compound  case  functional  remark  result
aqueous scission of the silicon–nitrogen bond in SiF<sub>3</sub>-NHBH<sub>2</sub> (a molecular model for SiBN) by HF in the presence of H<sub>3</sub>O⁺  associative reaction path, 1 M etchant as a preformed complex, 3 added explicit waters  DLPNO-CCSD(T)/CBS//B3LYP-D4 plus ωB97M-V/SMD solvation  this method missed its lab check; in ωB97M-V/SMD it lies below a neighboring minimum, so is no barrier from that side  Gibbs energy of the third transition state relative to the separated reactants (Si-N breaks, 25 °C) 9.7 kJ/mol
Sn–O bond-breaking step in the wet etching of SnO<sub>2</sub> (modeled by the Sn(OH)<sub>3</sub>-OSn(OH)<sub>3</sub> cluster) by aqueous HO<sub>2</sub>⁻ with retention of the etchant's O–O bond  with 3 extra explicit water molecules and 1 M etchant, route where the new group first attaches to the metal  ωB97M-V/SMD//B3LYP-D4  this method missed its lab check; no saddle was found, so a constrained structure stands in for it; includes the metal's uptake of water; the metal may hold too few waters; forms with a further bridge, which can be much lower, were left out  Gibbs energy of the third transition state relative to the separated reactants (Sn-O breaks, 25 °C) -103.2 kJ/mol
the aqueous cleavage of the Al-N bond of Al(OH)F(H2O)-NHAl(OH)2(H2O) (a cluster model of AlN) by HF2⁻  3 further explicit waters, etchant at 1 mol/L, a path on which the metal first binds the new group  ωB97M-V/C-PCM//B3LYP-D4  this method missed its lab check; no saddle was found, so a constrained structure stands in for it; includes the metal's uptake of water; the metal may hold too few waters; forms with a further bridge, which can be much lower, were left out  Gibbs energy of the third transition state relative to the separated reactants (Al-N breaks, 25 °C) -41.5 kJ/mol
Si–N bond cleavage by F⁻ in the silicon nitride cluster model Si(NH<sub>2</sub>)<sub>2</sub>(OH)-NH<sub>2</sub> in aqueous solution  1 M etchant, 3 more waters treated explicitly, associative channel  DLPNO-CCSD(T)/CBS//B3LYP-D4 plus ωB97M-V/SMD solvation  this method missed its lab check; in ωB97M-V/SMD it lies below a neighboring minimum, so is no barrier from that side  Gibbs energy of the third transition state relative to the separated reactants (H transfer, 25 °C) 35.1 kJ/mol; Gibbs energy of the fourth transition state relative to the separated reactants (Si-N breaks, 25 °C) 32.3 kJ/mol
attack of two HF on the B–O bond of BF<sub>2</sub>-OSi(OH)<sub>3</sub> (borosilicate glass cluster model) in water  associative reaction path, 1 M etchant as a preformed complex, 3 added explicit waters  ωB97M-V/C-PCM//B3LYP-D4  this method missed its lab check; no saddle was found, so a constrained structure stands in for it  Gibbs energy of the third transition state relative to the separated reactants (B-O breaks, 25 °C) 53.1 kJ/mol
reaction of HCl with In(OH)<sub>2</sub>(H<sub>2</sub>O)–AsH<sub>2</sub> (model compound for InAs) that cleaves the In–As linkage in aqueous solution  extra explicit H2O: 3, etchant: 1 mol/L, preassociated, pathway: metal binds incoming ligand first  ωB97M-V/SMD//B3LYP-D4  this method missed its lab check; in ωB97M-V/SMD it lies below a neighboring minimum, so is no barrier from that side; includes the metal's uptake of water; the metal may hold too few waters  Gibbs energy of the third transition state relative to the separated reactants (In-As breaks, 25 °C) -27.8 kJ/mol